amorphous InGaZnO4 surface with OH at an areal density of 6.9 nm⁻², surface Ga atom (bonded to 4 O, and to O of the adsorbate; 2.7 Å below the adsorbate-free surface's top heavy atom) beside the adsorbed product of the step O-MoO2Cl* + H2O → O-MoO2(OH)* + HCl (earlier: MoO2Cl2 binds at O-H and loses Cl as HCl), coverage 0.86 per nm²
functional: PBEsol ΔSCF on r2SCAN+rVV10 geometries
remark: its lab check passed, but had no case like this; one small patch, and a learned potential made the glass; the surface is metastable, as it has a lower form; its calibration, in a metal, may not carry over; the product may have lower forms
core-level Ga 2p3/2 binding energy (from the vacuum level of the adsorbate-free surface, calibrated to one measured line): 1121.89 eV

bare β-Ga2O3(010), surface Ga atom (bonded to 3 O, and to O of the adsorbate; 0.1 Å above the adsorbate-free surface's top heavy atom) beside reacted acetylacetone (enol) (split into C5H7O2 (on Ga) and H (on O)), coverage 0.73 per nm²
functional: HSE06 ΔSCF on r2SCAN+rVV10 geometries
remark: its lab check passed, but had no case like this; the surface is metastable, as it has a lower form; its calibration, in a metal, may not carry over; other products may be lower
core-level Ga 2p3/2 binding energy (from the vacuum level of the adsorbate-free surface, calibrated to one measured line): 1123.95 eV

GaN(0001), with H on three in four of the top Ga atoms, surface Ga atom (bonded to H and 3 N; level with the surface's top heavy atom; one of 9 alike)
functional: r2SCAN ΔSCF on r2SCAN+rVV10 geometries
remark: its lab check passed, but had no case like this; the slab has an unscreened polarization field; its calibration, in a metal, may not carry over
core-level Ga 2p3/2 binding energy (from the vacuum level, calibrated to one measured line): 1122.49 eV

(0001) face of low quartz (α-SiO2), terminated by geminal silanols at 9.7 per nm², Ga atom (bonded to 3 C, and to O of the surface) of intact adsorbed GaMe3, coverage 0.70 per nm²
functional: r2SCAN ΔSCF on r2SCAN+rVV10 geometries
remark: its lab check passed, but had no case like this; its calibration, in a metal, may not carry over
core-level Ga 2p3/2 binding energy (from the vacuum level of the adsorbate-free surface, calibrated to one measured line): 1122.01 eV

clean (110)-oriented GaAs surface, Ga atom (in C2H6Ga; bonded to 2 C, and to As of the surface) of reacted GaMe3 (split into C2H6Ga (on As) and CH3 (on Ga)), coverage 0.74 per nm²
functional: PBEsol ΔSCF on r2SCAN+rVV10 geometries
remark: its lab check passed, but had no case like this; its calibration, in a metal, may not carry over; other products may be lower
core-level Ga 2p3/2 binding energy (from the vacuum level of the adsorbate-free surface, calibrated to one measured line): 1122.18 eV

bare Ru(0001), Ga atom (in CH3Ga; bonded to C, and to 3 Ru of the surface) of reacted GaMe3 (split into CH3Ga (on Ru) and 2 × CH3 (on Ru)), coverage 0.99 per nm²
functional: r2SCAN ΔSCF on r2SCAN+rVV10 geometries
remark: its lab check passed, but had no case like this; its calibration, in a metal, may not carry over; other products may be lower
core-level Ga 2p3/2 binding energy (from the Fermi level, calibrated to one measured line): 1116.04 eV